DFT results

Q: What does harmonic transition-state theory on optB88-vdW//rev-vdW-DF2 give for the reaction Ru(cod)(CO)3* → Ru(cyclo[CCH2CH2CHCHCH2CH2CH])(CO)3* + H* on Ru(0001) precovered with 1.3 cod per nm² (1.59 nm² cell, cod: 1,5-cyclooctadiene) (remark: the same calculation in rev-vdW-DF2 missed its lab check on clean surfaces' barriers; only an estimate, as no saddle converged; may be too fast, as any rise to the separated fragments isn't counted)?
A: The log10 of the unblocked reaction probability per gas-surface encounter at 300 °C (no blocking by the layer) is 0.0.

Task: estimate the harmonic transition-state theory on RPBE//rev-vdW-DF2 result for the reaction H2* → 2 H* on Rh(111) precovered with 2.5 (MeCp) per nm² (1.57 nm² cell) (remark: any barrier to entering the layer is left out; no saddle, as the path falls straight to the products).
Answer: log10 of the unblocked reaction probability per gas-surface encounter at 300 °C (no blocking by the layer) -4.7

Task: estimate the harmonic transition-state theory on RPBE//rev-vdW-DF2 result for the reaction SiHCl3* → SiHCl2* + Cl* on Si-terminated TaSi2(10-12) precovered with 7.9 CH3O per nm² (1.53 nm² cell) (remark: the layer has a lower arrangement that the search missed; the surface itself rearranges; counts from the reactant's rearranged layer; the top may be too high, as its layer is in a higher form than the reactant's; the search may have missed a lower arrangement of the layer; may include a further rebuilding of the surface; the barrier may be too low, as DFT didn't follow the whole path).
Answer: log10 of the unblocked reaction probability per gas-surface encounter at 300 °C (no blocking by the layer) -20.9

Q: What does harmonic transition-state theory on rev-vdW-DF2 give for the reaction Ni(CH2CHCH2)(Cp)* → Ni(Cp)* + CH2CHCH2* on Ni-terminated δ-Ni2Si(100) (axes b < a < c) precovered with 2.9 N(CH3)2 per nm² (1.05 nm² cell) (remark: this method missed its lab check on clean surfaces' barriers; the surface itself rearranges; the layer rearranges into a higher form than its reference, and a lower one may exist; may be too fast, as any rise to the separated fragments isn't counted)?
A: The log10 of the unblocked reaction probability per gas-surface encounter at 300 °C (no blocking by the layer) is -1.2.

Task: estimate the harmonic transition-state theory on r²SCAN+rVV10//rev-vdW-DF2 result for WO2Cl2* → WO2Cl* + Cl* on Si-terminated tetragonal WSi2(112) with 8.0 Cl/nm² preadsorbed (1.24 nm² cell) (remark: the same calculation in rev-vdW-DF2 missed its lab check on clean surfaces' barriers; the layer has a lower arrangement that the search missed; the saddle has no imaginary mode on a rigid slab; the surface itself rearranges; the layer rearranges into a higher form than its reference, and a lower one may exist; may include a further rebuilding of the surface; may be too fast, as any rise to the separated fragments isn't counted).
Answer: log10 of the unblocked reaction probability per gas-surface encounter at 300 °C (no blocking by the layer) 0.0

Q: What does harmonic transition-state theory on RPBE//rev-vdW-DF2 give for the reaction Al(CH3)3* → Al(CH3)2* + CH3* on Al-terminated RuAl(100) precovered with 3.1 (Cp) per nm² (1.61 nm² cell) (remark: the barrier may be far too high, as the path may not begin at the reactant's lowest pose)?
A: The log10 of the unblocked reaction probability per gas-surface encounter at 300 °C (no blocking by the layer) is -32.5.

Q: What does harmonic transition-state theory on rev-vdW-DF2 give for CoH(PF3)4* → CoH(PF3)3* + PF3* on Co-precovered, Si-terminated CoSi2(111) (6.1 Co/nm²) (1.49 nm² cell) (remark: this method missed its lab check on clean surfaces' barriers; the program warned about an electronic state; no saddle, as the path falls straight to the products; may be too fast, as any rise to the separated fragments isn't counted; further bonds break past the saddle)?
A: The log10 γ at 300 °C, γ = reaction probability per gas-surface collision is 0.0.

Task: estimate the harmonic transition-state theory on rev-vdW-DF2 result for H2O(ads) → OH(ads) + H(ads) on Mo(321) at a (CH3)3CN precoverage of 3.0 nm⁻² (1.67 nm² cell) (remark: this method missed its lab check on clean surfaces' barriers; the layer has a lower arrangement that the search missed; counts from the reactant's rearranged layer; the top may be too high, as its layer is in a higher form than the reactant's; the search may have missed a lower arrangement of the layer; any barrier to entering the layer is left out).
Answer: log10 of the unblocked reaction probability per gas-surface encounter at 300 °C (no blocking by the layer) 0.0

Task: estimate the harmonic transition-state theory on rev-vdW-DF2 result for CH3OH* → CH2OH* + H* on EtCp-precovered Ir(111) (1.9 EtCp/nm²) (1.61 nm² cell) (remark: this method missed its lab check on clean surfaces' barriers; any barrier to entering the layer is left out).
Answer: log10 of the unblocked reaction probability per gas-surface encounter at 300 °C (no blocking by the layer) -4.2

Task: estimate the harmonic transition-state theory on RPBE//rev-vdW-DF2 result for the reaction Ni(CH2CHCH2)(Cp)* → Ni(Cp)* + CH2CHCH2* on Al/Ni-terminated NiAl(110) precovered with 22.4 Ni per nm² (0.94 nm² cell) (remark: the surface itself rearranges; the layer rearranges into a higher form than its reference, and a lower one may exist; only an estimate, as no saddle converged; may be too fast, as any rise to the separated fragments isn't counted).
Answer: log10 γ at 300 °C, γ = reaction probability per gas-surface collision 0.0

Task: estimate the harmonic transition-state theory on rev-vdW-DF2 result for the reaction AlH(CH3)2* → AlH(CH3)* + CH3* on Al-terminated γ-TiAl(110) precovered with 7.3 I per nm² (1.37 nm² cell) (remark: this method missed its lab check on clean surfaces' barriers; the layer has a lower arrangement that the search missed; the barrier may be too high, as the path starts above the reactants' lowest state; the surface itself rearranges; counts from the reactant's rearranged layer; the top may be too high, as its layer is in a higher form than the reactant's; the search may have missed a lower arrangement of the layer; may include a further rebuilding of the surface; any barrier to entering the layer is left out; no saddle was found on the path).
Answer: log10 of the unblocked reaction probability per gas-surface encounter at 300 °C (no blocking by the layer) -7.6

Q: What does harmonic transition-state theory on RPBE//rev-vdW-DF2 give for the reaction Si2H6* → 2 SiH3* on Si-terminated NbSi2(10-12) precovered with 7.8 CH3O per nm² (1.53 nm² cell) (remark: the surface itself rearranges; the barrier may be too low, as DFT didn't follow the whole path)?
A: The log10 of the unblocked reaction probability per gas-surface encounter at 300 °C (no blocking by the layer) is -38.6.